Task: estimate the r2SCAN+rVV10 result for a 2-atom Rh cluster on α-cristobalite SiO2(101) with 4.9 Si-CH3 per nm² (unreacted with the surface) (remark: this method missed its lab check; rests on an intact structure that is metastable against reacting with the surface).
Answer: energy of the heaped or upright form less the flat-lying form 0.45 eV